Calculated properties

gallium zinc oxide (amorphous, 1 Ga per 2 Zn), O atom (bonded to 1 Ga and 2 Zn; to 1 Ga and 3 Zn without the defect; 3.46 Å from the defect) at an O vacancy holding two H (charge 0; as two H on metals; the missing O was bonded to 1 Ga and 3 Zn; nearest metals Zn at 2.0 Å, Ga at 2.2 Å, Zn at 2.3 Å, Zn at 2.3 Å and Ga at 3.3 Å) by r2SCAN (remark: such values missed their lab check; a learned potential made the glass) -> ¹⁷O quadrupole coupling C_Q (eQV_zz/h) -2.57 MHz, quadrupole asymmetry parameter η 0.23
indium zinc oxide (amorphous, 1 In per 5 Zn), O atom (bonded to 4 Zn at 1.94 to 2.00 Å) (the 3rd highest in coupling of 3 such), quenched structure 3, no defects by HSE06 on r2SCAN geometries (remark: such values missed their lab check; a learned potential made the glass) -> ¹⁷O quadrupole coupling C_Q (eQV_zz/h) 1.52 MHz
amorphous HfO₂ loaded with 10.0 nm⁻² HF, starting from the bare surface, recoil ejection of H from the surface, 1.19 nm² slab at 0 K, H launched along the outward normal from 2.12 Å below the top atom, 1 bond to substrate F by PBEsol on r2SCAN geometries (remark: not checked against measurements; a learned potential made the glass) -> unrelaxed removal energy of neutral H (all atoms fixed) 6.02 eV
I atom transfer from adsorbed SiI₃N(CH₃)₂ to the Si-terminated Mo₅Si₃(110) surface, leaving SiI₂N(CH₃)₂* by harmonic transition-state theory on RPBE//rev-vdW-DF2 (remark: no saddle was found on the path) -> log10 of the reverse reaction rate per site in s⁻¹ at unit coverages and 300 °C 4.2, common logarithm of the reaction probability per molecule striking the surface from the gas at 300 °C -8.1
the reaction hfac* + NH3* → Hhfac* + NH2* on Rh(100), Hhfac: hexafluoroacetylacetone (enol), hfac: hexafluoroacetylacetonate by RPBE//rev-vdW-DF2 (remark: not checked against measurements) -> energy change of the surface reaction, each species adsorbed on its own 0.03 eV
HfO₂ on SiO₂/Si(001), O atom (bonded to 3 Hf at 2.01 to 2.11 Å; 2.5 Å from the defect's centre; 4.5 Å into the amorphous HfO2 from the SiO2/HfO2 interface nearest the channel's upper face) at an O vacancy (charge 0; 3.5 Å into the amorphous HfO2 from the SiO2/HfO2 interface nearest the channel's upper face) in a stack by HSE06 ΔSCF (remark: atoms' shifts narrowly missed their lab check; one small model of the interface) -> defect-induced shift in the O 1s binding energy of the same atom 0.05 eV
short-circuited metal-insulator-metal stack (metal: Mo(110), insulator: wurtzite Al₀.₆₇Sc₀.₃₃N(0001)), 8 cation planes thick, ordered alloy with zigzag chains of the rarer cation, bcc Mo strained to fit the film, abrupt single-domain model, with Ru in place of the metal of the electrode's first plane at its top interface, polarized toward the top interface by r2SCAN+rVV10 (remark: the same calculation in HSE06 missed its lab check; an electrode reconstructed) -> Φn (P pointing away from the interface) 1.06 eV, electron Schottky barrier height with polarization pointing toward the interface 1.31 eV, depth of the valence-band maximum below the electrode Fermi level (P away from the interface) 2.28 eV, φBp at the interface where P points from the film into the electrode 2.03 eV
bare (001) surface of β-Mo₂N, etch step *Mo + *NH2 + HF(g) → *Mo-F + NH3(g) (HF turning NH2 into NH3; once the site has reacted with 2 HF), 1.44 nm² supercell by rev-vdW-DF2//r2SCAN+rVV10 (remark: not checked against measurements; a barrierless path may exist; a better way to the gas may need less; a higher saddle may lie on the way; its electronic state is in doubt; r2SCAN+rVV10's magnetism here may be an artefact; the surface is metastable, as it has a lower form) -> maximum energy climb along the path through desorption, from any state to a later one 1.79 eV
C₂H₅ adsorbed on the Al-terminated NiAl(100) surface by r2SCAN+rVV10//rev-vdW-DF2 (remark: the same calculation in rev-vdW-DF2 missed its lab check) -> formation energy relative to CH₄(g) and H₂(g) 0.50 eV
interstitial H in non-crystalline In-Ti oxide of metal ratio In:Ti = 5:1 by HISS (remark: a learned potential made the glass; not checked against measurements; in r2SCAN it would probably ionise first at some sites) -> standard deviation of the minimum single-jump activation energy across sites (H hopping among metals, charge -1) 0.30 eV
dissociation of gaseous ZrCl₄(NH₃) into ZrCl₄ and NH₃ by CCSD(T)//ωB97X-D3(BJ) (remark: not checked against measurements) -> dissociation energy at 0 K 0.95 eV
perovskite-type BaTiO₃ in which sodium replaces 1 of the barium atoms and niobium replaces 1 of the titanium atoms in 8 formula units, one special quasirandom structure relaxed to zero stress, space group R3m, pseudocubic a ≤ b ≤ c by LDA (remark: not checked against measurements) -> unit-cell dimension a 3.947 Å, b 3.947 Å, unit cell parameter c 3.947 Å, volume per formula unit 61.50 Å³, mean angle subtended at a shared anion by adjacent octahedral cations 173.9 degrees, maximum angular distortion of the unit cell from 90° 0.1 degrees
a-InGaZnO (In:Ga:Zn = 1:2:1), Ga atom (bonded to 5 O; 3.07 Å from the defect) at interstitial H (charge +1; as a hydroxyl; nearest metals Zn at 2.2 Å, Zn at 2.6 Å, Ga at 2.7 Å, Ga at 2.8 Å and In at 2.9 Å) by r2SCAN (remark: not checked against measurements; a learned potential made the glass; without the cell's charged background, about 0.2 eV higher per unit of positive charge; with the core hole its sign may differ) -> initial-state Ga 1s core-level shift (CLS) from the mean Ga binding energy in the defect-free film 0.09 eV, initial-state Ga 1s core-level binding energy shift relative to the same atom in the defect-free structure -0.01 eV
HfSiO4 (I41/amd), Mn on Hf's site, net spin 4 μB at charge +1 and 3 μB at charge 0 by HSE06 (remark: the spin is unsure; such barriers missed their lab check, and real ones can be far lower) -> classical activation energy for hole capture at charge 0, from the CC diagram 0.02 eV, Marcus barrier height for hole trapping at the defect with charge 0 0.04 eV
amorphous In-Ga-Zn oxide (In:Ga:Zn = 2:1:1), O atom (neighbours Ga at 1.84 Å (which has 4 O), Ga at 1.90 Å (4 O), In at 2.14 Å (5 O); 2.1 Å from the defect) at an O vacancy (charge +2; the missing O was bonded to 1 In, 2 Ga and 1 Zn; nearest metals In at 1.9 Å, Ga at 2.2 Å, Zn at 2.2 Å, Ga at 2.3 Å and Zn at 2.9 Å) by LAK with a full core hole on r2SCAN geometries (remark: such values missed their lab check; a learned potential made the glass) -> E_onset(with defect) − E_onset(without defect) for the same atom's O K-edge absorption -0.24 eV, defect-induced shift of the same atom's O K-edge absorption centroid -0.12 eV
amorphous In-Ga oxide (In:Ga = 1:1), O atom (bonded to 1 In and 2 Ga; 3.64 Å from the defect) at an O vacancy (charge +2; the missing O was bonded to 4 In; nearest metals In at 2.1 Å, In at 2.2 Å, In at 2.2 Å, In at 2.2 Å and Ga at 3.4 Å) by r2SCAN (remark: such values missed their lab check; a learned potential made the glass) -> ¹⁷O quadrupole coupling C_Q (eQV_zz/h) 3.72 MHz, quadrupole asymmetry parameter η 0.69